Calculated properties

Calculations on Sr2NiB10 in Pbam with r2SCAN yield an imaginary dielectric function ε_2 (interband only) at 0.5 eV of 4.6, an imaginary dielectric function ε_2 (interband only) at 0.75 eV of 2.6, an imaginary dielectric function ε_2 (interband only) at 1 eV of 3.7, an imaginary dielectric function ε_2 (interband only) at 1.25 eV of 7.3, an imaginary dielectric function ε_2 (interband only) at 1.5 eV of 15 and an imaginary dielectric function ε_2 (interband only) at 2 eV of 18.

Calculations on ZrNb3V8 in P3m1 with r2SCAN yield an imaginary dielectric function ε_2 (interband only) at 3 eV of 20 and an imaginary dielectric function ε_2 (interband only) at 5 eV of 12.

With r2SCAN, we obtain for MgAl11 in P6/mmm an imaginary dielectric function ε_2 (interband only) at 3 eV of 4.8 and an imaginary dielectric function ε_2 (interband only) at 5 eV of 1.1.

Calculations on Sc5ZrN6 in C2/m with r2SCAN yield an imaginary dielectric function ε_2 (interband only) at 0.5 eV of 0.67, an imaginary dielectric function ε_2 (interband only) at 0.75 eV of 0.20, an imaginary dielectric function ε_2 (interband only) at 1 eV of 0.10, an imaginary dielectric function ε_2 (interband only) at 1.25 eV of 0.05, an imaginary dielectric function ε_2 (interband only) at 1.5 eV of 0.03 and an imaginary dielectric function ε_2 (interband only) at 2 eV of 0.02.

Calculations on Y2NiPdAl4 in Amm2 with r2SCAN yield an imaginary dielectric function ε_2 (interband only) at 0.5 eV of 38, an imaginary dielectric function ε_2 (interband only) at 0.75 eV of 26, an imaginary dielectric function ε_2 (interband only) at 1 eV of 17, an imaginary dielectric function ε_2 (interband only) at 1.25 eV of 28, an imaginary dielectric function ε_2 (interband only) at 1.5 eV of 31 and an imaginary dielectric function ε_2 (interband only) at 2 eV of 18.

Calculations on WPt3Zn2 in P4/mmm with r2SCAN yield an imaginary dielectric function ε_2 (interband only) at 3 eV of 14 and an imaginary dielectric function ε_2 (interband only) at 5 eV of 8.5.

With r2SCAN, we obtain for Nb3V2Rh in Cmmm an imaginary dielectric function ε_2 (interband only) at 0.5 eV of 124, an imaginary dielectric function ε_2 (interband only) at 0.75 eV of 91, an imaginary dielectric function ε_2 (interband only) at 1 eV of 62, an imaginary dielectric function ε_2 (interband only) at 1.25 eV of 50, an imaginary dielectric function ε_2 (interband only) at 1.5 eV of 39 and an imaginary dielectric function ε_2 (interband only) at 2 eV of 27.

With r2SCAN, we obtain for Ti3VN4 in Pm-3m an imaginary dielectric function ε_2 (interband only) at 0.5 eV of 65, an imaginary dielectric function ε_2 (interband only) at 0.75 eV of 44, an imaginary dielectric function ε_2 (interband only) at 1 eV of 72, an imaginary dielectric function ε_2 (interband only) at 1.25 eV of 30, an imaginary dielectric function ε_2 (interband only) at 1.5 eV of 19 and an imaginary dielectric function ε_2 (interband only) at 2 eV of 12.

Calculations on Ti8CN7 in Fm-3m with r2SCAN yield an imaginary dielectric function ε_2 (interband only) at 3 eV of 4.1 and an imaginary dielectric function ε_2 (interband only) at 5 eV of 8.7.

With r2SCAN, we obtain for La2IrAu3Al4 in P-4m2 an imaginary dielectric function ε_2 (interband only) at 3 eV of 7.8 and an imaginary dielectric function ε_2 (interband only) at 5 eV of 8.1.

With r2SCAN, we obtain for Hf4Ga3 in P6/mmm an imaginary dielectric function ε_2 (interband only) at 0.5 eV of 24, an imaginary dielectric function ε_2 (interband only) at 0.75 eV of 33, an imaginary dielectric function ε_2 (interband only) at 1 eV of 40, an imaginary dielectric function ε_2 (interband only) at 1.25 eV of 41, an imaginary dielectric function ε_2 (interband only) at 1.5 eV of 32 and an imaginary dielectric function ε_2 (interband only) at 2 eV of 23.

Calculations on SrPt3Si in C2/m with r2SCAN yield an imaginary dielectric function ε_2 (interband only) at 3 eV of 12 and an imaginary dielectric function ε_2 (interband only) at 5 eV of 5.5.